{"formula": "NiZnSn₂", "sg": "P3̄m1", "case": "(101̄0) surface, 14.7 Å film", "xc": "PBE", "density of states within about 0.2 eV of the Fermi level [states/eV per atom]": 0.466}
{"formula": "TaRu₂Al", "sg": "P4/mmm", "xc": "PBE", "density of states within about 0.2 eV of the Fermi level [states/eV per atom]": 0.226, "mean Fermi velocity [10⁵ m/s]": 4.905}
{"formula": "CoSBr", "sg": "Pmmn", "xc": "PBE", "density of states within about 0.2 eV of the Fermi level [states/eV per atom]": 0.272}
{"formula": "Ge₂Al₂S₅", "sg": "P3̄m1", "case": "ultrathin sheet, 2 layers", "xc": "LDA", "remark": "doubtful: the average over energy may be far from the value at the Fermi level itself, and can even change the other way", "density of states within about 0.2 eV of the Fermi level [states/eV per atom]": 0.042}
{"formula": "hexagonal antiperovskite NaBa₃N", "xc": "r2SCAN+D3(BJ)", "density of states within about 0.2 eV of the Fermi level [states/eV per atom]": 0.656}
{"formula": "NaHg₂", "case": "(101̄0) thin film, about 14 Å thick", "xc": "BLYP", "density of states within about 0.2 eV of the Fermi level [states/eV per atom]": 0.324}
{"formula": "Ni₄InSb", "sg": "P6̄m2", "case": "(112̄0) surface, 8.4 Å film", "xc": "vdW-DF-cx", "density of states within about 0.2 eV of the Fermi level [states/eV per atom]": 0.714}
{"formula": "B27 titanium monosilicide", "case": "(100) surface, 13.1 Å film", "xc": "PBE", "density of states within about 0.2 eV of the Fermi level [states/eV per atom]": 0.558}
{"formula": "elemental silver", "case": "(110) surface, 17.6 Å film", "xc": "LDA (VWN)", "density of states within about 0.2 eV of the Fermi level [states/eV per atom]": 0.282}
{"formula": "zirconium diboride", "case": "(112̄0) thin film, about 8 Å thick, with Sc for the outermost Zr", "xc": "WC", "density of states within about 0.2 eV of the Fermi level [states/eV per atom]": 0.386}
{"formula": "CdSnSbBi", "sg": "R3m", "case": "(112̄0) surface, 9.4 Å film", "xc": "PBE+D3(BJ)", "remark": "doubtful", "density of states within about 0.2 eV of the Fermi level [states/eV per atom]": 0.140}
{"formula": "CoBi₂Se₄", "sg": "R3̄m", "xc": "rev-vdW-DF2", "density of states within about 0.2 eV of the Fermi level [states/eV per atom]": 0.354, "spin polarisation near the Fermi level [%]": 76.59, "largest spin moment on one atom [μB]": 0.869}
{"formula": "CoNi₂Al₃", "sg": "P3̄m1", "case": "(101̄0) surface, 14.0 Å film", "xc": "r2SCAN+rVV10", "density of states within about 0.2 eV of the Fermi level [states/eV per atom]": 0.592}
{"formula": "2H-niobium disulphide", "sg": "P6₃/mmc", "case": "ultrathin sheet, 4 layers", "xc": "rSCAN", "density of states within about 0.2 eV of the Fermi level [states/eV per atom]": 0.838}
{"formula": "HfSTe", "sg": "P3m1", "case": "sheet, 2 layers", "xc": "LDA (VWN)", "density of states within about 0.2 eV of the Fermi level [states/eV per atom]": 0.243}
{"formula": "chromium monosilicide", "sg": "P6₃/mmc", "xc": "PBE", "density of states within about 0.2 eV of the Fermi level [states/eV per atom]": 0.546, "mean Fermi velocity [10⁵ m/s]": 2.225, "spin polarisation near the Fermi level [%]": 44.70, "largest spin moment on one atom [μB]": 1.814}